First-principles data

PBEsol gives V2MoRuCN (C2, monoclinic) a calculated band gap of 0.00 eV.
BEEF-vdW predicts that In_Ag^{0} in Ca2AgIn (Fm-3m, cubic) (32-atom cell, μ_i = μ_i(pure element)) (remark: doubtful: it includes the strain energy of another functional's geometry) has a defect formation energy of -0.27 eV.
PBEsol gives Ga_Pt in Sc4Pt2PdCu (R-3m, rhombohedral) (substituted fraction x = 1/8) (remark: doubtful) a substitution energy of 1.14 eV.
SCAN+rVV10 predicts that Ag_Cu in ScCuHfSe4 (Imma, orthorhombic) (substituted fraction x = 1/4) (remark: doubtful: it includes the strain energy of another functional's geometry) has a substitution energy of 0.23 eV.